According to r2SCAN on PBEsol geometries, amorphous-phase Mo3Al (melt-quenched) (remark: a learned potential made the glass) has a rough share of the projected density of states at the Fermi level (on Mo) of 98 % and a rough share of the projected density of states at the Fermi level (on Al) of 2 %.

According to r2SCAN on PBEsol geometries, randomly placed Ni atoms on Al sites in NiAl [Pm-3m] (2.8 per 100 lattice sites, or 6% of the Al sites) has a rough share of the projected density of states at the Fermi level (on Ni) of 93 % and a rough share of the projected density of states at the Fermi level (on Al) of 7 %.

According to r2SCAN on PBEsol geometries, randomly distributed substitutional Al on Ta sites in TaC [Fm-3m] (12.0 per 100 lattice sites, or 24% of the Ta sites) has a rough share of the projected density of states at the Fermi level (on Ta) of 79 %, a rough share of the projected density of states at the Fermi level (on C) of 20 % and a rough share of the projected density of states at the Fermi level (on Al) of 1 %.

According to r2SCAN on PBEsol geometries, randomly placed Ge atoms on Si sites in WSi2 [I4/mmm] (5.8 per 100 lattice sites, or 9% of the Si sites) has a rough share of the projected density of states at the Fermi level (on W) of 82 %, a rough share of the projected density of states at the Fermi level (on Si) of 15 % and a rough share of the projected density of states at the Fermi level (on Ge) of 2 %.

At the r2SCAN on PBEsol geometries level, vacancies created by randomly removing Ti atoms in TiSi [Pnma] (3.1 per 100 lattice sites, or 6% of the Ti sites) shows a rough share of the projected density of states at the Fermi level (on Ti) of 93 % and a rough share of the projected density of states at the Fermi level (on Si) of 7 %.

At the r2SCAN on PBEsol geometries level, vacancies created by randomly removing Al atoms in Al3Sc [Pm-3m] (2.9 per 100 lattice sites, or 4% of the Al sites) shows a rough share of the projected density of states at the Fermi level (on Sc) of 72 % and a rough share of the projected density of states at the Fermi level (on Al) of 28 %.

According to r2SCAN on PBEsol geometries, a random distribution of interstitial oxygen in PtSi [Pnma] (12.0 per 100 lattice sites) (remark: the perfect host distorts too; the lattice partly rebuilt itself on relaxing; a cell changed shape, which a film might not allow; not fully relaxed) has a rough share of the projected density of states at the Fermi level (on Si) of 20 %, a rough share of the projected density of states at the Fermi level (on Pt) of 75 % and a rough share of the projected density of states at the Fermi level (on O) of 4 %.

According to r2SCAN on PBEsol geometries, randomly distributed substitutional P on Ta sites in Ta [Im-3m] (6.0 per 100 lattice sites) has a rough share of the projected density of states at the Fermi level (on Ta) of 100 % and a rough share of the projected density of states at the Fermi level (on P) of 0.0 %.

According to r2SCAN on PBEsol geometries, atomic site-swapping disorder in RhAl [Pm-3m] (long-range order parameter 0.91, where 1 is ordered and 0 random) has a rough share of the projected density of states at the Fermi level (on Rh) of 97 % and a rough share of the projected density of states at the Fermi level (on Al) of 3 %.

According to r2SCAN on PBEsol geometries, vacancies created by randomly removing Co atoms in CoAl [Pm-3m] (6.1 per 100 lattice sites, or 12% of the Co sites) has a rough share of the projected density of states at the Fermi level (on Co) of 96 % and a rough share of the projected density of states at the Fermi level (on Al) of 4 %.

At the r2SCAN on PBEsol geometries level, atomic site-swapping disorder in AuAl [P21/m] (long-range order parameter 0.76, where 1 is ordered and 0 random) (remark: the perfect host distorts too; a cell changed shape, which a film might not allow) shows a rough share of the projected density of states at the Fermi level (on Al) of 26 % and a rough share of the projected density of states at the Fermi level (on Au) of 74 %.

According to r2SCAN on PBEsol geometries, atomic site-swapping disorder in Al2Ca [Fd-3m] (long-range order parameter 0.76, where 1 is ordered and 0 random) has a rough share of the projected density of states at the Fermi level (on Ca) of 48 % and a rough share of the projected density of states at the Fermi level (on Al) of 52 %.

At the r2SCAN on PBEsol geometries level, a random distribution of interstitial oxygen in CoSi2 [Fm-3m] (5.8 per 100 lattice sites) (remark: not fully relaxed) shows a rough share of the projected density of states at the Fermi level (on Co) of 77 %, a rough share of the projected density of states at the Fermi level (on Si) of 21 % and a rough share of the projected density of states at the Fermi level (on O) of 2 %.

According to r2SCAN on PBEsol geometries, antisite disorder in Ta2Si [I4/mcm] (long-range order parameter 0.74, where 1 is ordered and 0 random) has a rough share of the projected density of states at the Fermi level (on Ta) of 98 % and a rough share of the projected density of states at the Fermi level (on Si) of 2 %.

At the r2SCAN on PBEsol geometries level, randomly distributed substitutional Al on Cu sites in CuAl [C2/m] (3.0 per 100 lattice sites, or 6% of the Cu sites) shows a rough share of the projected density of states at the Fermi level (on Al) of 29 % and a rough share of the projected density of states at the Fermi level (on Cu) of 71 %.

At the r2SCAN on PBEsol geometries level, amorphous-phase Ta30Ti45N25 (melt-quenched) (remark: one sample is partly crystalline; a learned potential made the glass) shows a rough share of the projected density of states at the Fermi level (on Ta) of 38 %, a rough share of the projected density of states at the Fermi level (on Ti) of 60 % and a rough share of the projected density of states at the Fermi level (on N) of 2 %.